Computed values

amorphous SiO2 with 4.1 OH per nm², bis(ethylbenzene)molybdenum adsorbed on a full inhibitor layer of (dimethylamino)trimethylsilane (bound by SiMe3(NMe2) + H* → SiC3H9* + C2H7N; 2.8 per nm²), 1.45 nm² cell / r2SCAN+rVV10 (remark: one patch of a glass that a learned potential made; the slab has a lower form) / closest H···O contact, H of the molecule to O of the surface: 2.50 Å / z(Mo, precursor) − z(top heavy atom, undisturbed layer): 1.8 Å / net Bader charge of the adsorbed molecule: 0.01 e
β-Si<sub>3</sub>N<sub>4</sub>(0001) slab carrying 6.0 OH and 6.0 NH surface groups per nm², aniline adsorbed, 1.50 nm² supercell / r2SCAN+rVV10 (remark: the slab has a lower form) / closest H···O contact, H of the molecule to O of the surface: 2.05 Å / net Bader charge of the adsorbed molecule: 0.04 e
hexagonal-phase La<sub>2</sub>O<sub>3</sub>(0001) hydroxylated to 10.0 OH groups/nm², butanethiol adsorbed, 1.20 nm² supercell / r2SCAN+rVV10 (remark: includes a rearrangement of the surface; the slab has a lower form; the surface has many forms, and lower ones may exist) / closest H···O contact, H of the molecule to O of the surface: 1.67 Å / closest S···H contact, S of the molecule to H of the surface: 2.34 Å / max. Δd/d<sub>0</sub> of the molecule's S-H bonds on adsorption: 5 % / net Bader charge of the adsorbed molecule: -0.06 e
amorphous WO<sub>3</sub> with 4.1 OH/nm² (model of the native oxide on W), tricarbonyl(trimethylenemethane)ruthenium adsorbed on a full inhibitor layer of (dimethylamino)trimethylsilane (bound by SiMe3(NMe2) + H* → SiC3H9* + C2H7N; 2.7 per nm²), less one molecule per cell,, 1.46 nm² supercell / r2SCAN+rVV10 (remark: one patch of a glass that a learned potential made) / closest H···O contact, H of the molecule to O of the surface: 2.36 Å / z(Ru, precursor) − z(top heavy atom, undisturbed layer): 0.9 Å / net Bader charge of the adsorbed molecule: -0.01 e
OH-functionalized 4H-SiC(0001) with one group on each top-layer Si atom, butanethiol adsorbed, 0.98 nm² supercell / r2SCAN+rVV10 (remark: on the hexagonally stacked one of this polytype's two terraces) / closest H···O contact, H of the molecule to O of the surface: 2.25 Å / closest S···H contact, S of the molecule to H of the surface: 2.65 Å / net Bader charge of the adsorbed molecule: 0.02 e
amorphous MoO3 with 4.1 OH per nm² (a model of molybdenum's native oxide), H2 adsorbed on a full inhibitor layer of (dimethylamino)trimethylsilane (bound by SiMe3(NMe2) + H* → SiC3H9* + C2H7N; 2.7 per nm²), 1.46 nm² cell / r2SCAN+rVV10 (remark: one patch of a glass that a learned potential made) / closest H···O contact, H of the molecule to O of the surface: 2.56 Å / net Bader charge of the adsorbed molecule: 0.00 e